Calculated properties

AlAs0.6875Sb0.3125–In0.5625Ga0.4375As heterointerface grown on InP(001)
functional: HSE06 with spin–orbit coupling
electron barrier from the first layer into the second: -0.793 eV
hole barrier from the first layer into the second: -0.130 eV
calculated first layer's gap: 1.523 eV
calculated second layer's gap: 0.601 eV

RuB2(001) on top of BiGaO3(010)
functional: r2SCAN+rVV10
shortest distance across: 2.11 Å
interface dipole: 0.92 eV

β-Al0.25Ga1.75O3–β-Al0.25In0.25Ga1.5O3 heterointerface grown on β-Al0.25In0.25Ga1.5O3(001)
functional: a dielectric-dependent hybrid with spin–orbit coupling
electron barrier from the first layer into the second: -0.156 eV
calculated first layer's gap: 5.055 eV
calculated second layer's gap: 4.929 eV

ZnSe2(100) on top of AcOBr(001)
functional: r2SCAN+rVV10
work of separation: 0.46 J/m²
shortest distance across: 3.14 Å
interface dipole: -0.19 eV

Ti3Nb on amorphous SiO2
functional: r2SCAN with HSE06 band edges
remark: a learned potential made the glass; doubtful
hole barrier: 5.378 eV

(010)-oriented ZrSi2 contact on (001)-oriented silicon, with indium substituted for silicon at the interface, impurity sheet density 1.69×10¹⁴ cm⁻²
functional: HSE06 hybrid DFT
remark: the contact is strongly strained; an idealized interface; the same calculation in r2SCAN failed its lab check
segregation energy (from the interior of Si): -1.09 eV
segregation energy (from the interior of ZrSi2): 0.33 eV
partition energy (inside ZrSi2 less inside Si): -1.42 eV

HfO2(210) (polar orthorhombic hafnia structure) covered by AgMg(110)
functional: r2SCAN+rVV10
remark: this method failed a lab check: a work of adhesion's change between two substrates
work of separation: 1.43 J/m²
work of adhesion (at most twice the metal's surface energy): 1.43 J/m²
contact angle: 72 degrees

Bi2SiO5(100) with a monoclinic HfZrO4(10-2) [ferroelectric hafnia (210)] overlayer
functional: r2SCAN+rVV10 with HSE06 band edges
valence offset (film less substrate): -0.23 eV

AlSb(110) with a CdZnTe2(112) [zincblende (110)] overlayer
functional: r2SCAN+rVV10
remark: not checked against measurements
valence offset (film less substrate): -0.35 eV
conduction offset (film less substrate): -0.49 eV

vertical GeH/HfS2 heterostructure of monolayers
functional: r2SCAN+rVV10 with HSE06 band edges
remark: unreliable, as it has next to no gap
electron barrier from the lower sheet into the upper: 1.649 eV

SnSb2Te4(0001) with a Ge4As2Te7(0001) overlayer
functional: r2SCAN+rVV10 with HSE06 band edges
valence offset (film less substrate): 0.20 eV

Al0.3125Ga0.6875P–AlAs0.4375P0.5625 heterointerface grown on AlP(001)
functional: HSE06 with spin–orbit coupling
electron barrier from the first layer into the second: -0.349 eV
hole barrier from the first layer into the second: 0.073 eV
calculated first layer's gap: 2.195 eV
calculated second layer's gap: 1.919 eV

Ir3Pt on amorphous Al2O3
functional: r2SCAN with HSE06 band edges
remark: a learned potential made the glass; doubtful
hole barrier: 3.168 eV

Rb2SnCl6(111) with a CaCrO4(100) overlayer
functional: r2SCAN+rVV10 with HSE06 band edges
valence offset (film less substrate): -0.08 eV
conduction offset (film less substrate): -0.29 eV

Al in place of Si at the interface of CoSi2(111) on Si(111), type B, 1.95×10¹⁴ per cm²
functional: HSE06 hybrid DFT
remark: the contact is strongly strained; an idealized interface; the same calculation in r2SCAN failed its lab check
segregation energy (from the interior of Si): -1.66 eV
segregation energy (from the interior of CoSi2): -0.53 eV
partition energy (inside CoSi2 less inside Si): -1.13 eV

Mo2N(100) (anti-anatase structure) covered by Al(111)
functional: r2SCAN+rVV10
spacing: 2.17 Å